DFT results

Crystal	System	Functional	Remark	Zero-point vibrational energy correction to the reaction energy, products at infinite separation [eV]
bare Si0.5Ge0.5(100), with buckled dimers (p(2×2))	etch step (*Ge)(*GeF)(*Si)SiF → the surface without it + SiF2(g) (SiF2 leaving, with its neighbour's F; once the site has reacted with 1 F2), 1.22 nm² cell	r2SCAN+rVV10	for the first to leave a perfect terrace; one random arrangement of the alloy	-0.09